Computed values

Formula; Symmetry; System; Theory; Remark; Result
In3PSb2; No. 164; germanium replacing phosphorus, substituted fraction x = 1/4; EV93; -; density of states within about 0.4 eV of the Fermi energy 0.499 states/eV per atom
Ti3Ta3Si4; C2; -; DFT-PBEsol; -; density of states within about 0.4 eV of the Fermi energy 0.377 states/eV per atom
La2Sc2Ge2N; No. 139; (100)-oriented surface, 10.9 Å thin film; N12; -; density of states within about 0.2 eV of the Fermi energy 0.824 states/eV per atom
Sr2Mg6Sn3; No. 189; (10-10)-oriented surface, 14.9 Å thin film; DFT-HSE06; -; WF 3.3 eV
3R β-CuCNS; No. 160; vanadium replacing copper, 25% V substitution; DFT (LDA); -; "M_tot per cell 4 Bohr magnetons; maximum local spin moment 3.381 Bohr magnetons"
RbLiRhF6; No. 149; (11-20)-oriented surface, 10.5 Å thin film; r2SCAN+rVV10; -; maximum local spin moment 0.631 Bohr magnetons
Zr2TiPdTe8; Pm; -; r2SCAN+rVV10; -; "unit cell dimension a 6.613 Å; cell parameter along the b axis 3.958 Å; lattice parameter c 13.29 Å; theoretical density 6.481 g/cm³; avg. NN distance rNN 2.763 Å; angle between the a and c axes of the conventional cell 90.43 degrees"
LaIr4Ge6; No. 121; (001)-oriented surface, 4.5 Å thin film; optB88-vdW; -; WF 4.8 eV
Sn8Ge2S9Se; No. 1; neutral tin-on-germanium antisite (next to 5 S and 1 Se), 40-atom host supercell, chemical potentials taken from the elemental phases; MS-B86bl; doubtful: it includes the strain energy of another functional's geometry; energy of formation -0.2 eV
orthorhombic silicon diarsenide; No. 55; two-dimensional crystal, 2-layer; TASK; -; E_vac − E_CBM 3.4 eV
CoNi2Zn; No. 139; (100)-oriented surface, 7.1 Å thin film; r2SCAN+rVV10; -; surface energy per unit area 2.3 J m⁻²
In7N2P3As2; No. 1; oxygen replacing phosphorus (site 1 of 3), substituted fraction x = 1/6; DFT-HSE06; -; calculated HOMO-LUMO energy gap ΔEHL 0.000 eV
SrCaRu4Ga10; No. 12; -; rVV10; doubtful: it includes the strain energy of another functional's geometry; alloy formation enthalpy from the Immm parent compounds SrRu2Ga5 and CaRu2Ga5 -0.969 meV/atom
MgHgS2; No. 8; -; DFT-PBEsol; -; atomic volume 24 A^3/atom
AuBi2Sb; No. 166; neutral vacancy on the antimony sublattice, calculated in a cell of 28 atoms; DFT-r2SCAN; -; density of states within about 0.4 eV of the Fermi energy 0.457 states/eV per atom
CaPdRuGe2; No. 119; neutral germanium self-interstitial, calculated in a cell of 25 atoms; DFT-r2SCAN; -; largest atomic shift in the host crystal 0.561 Å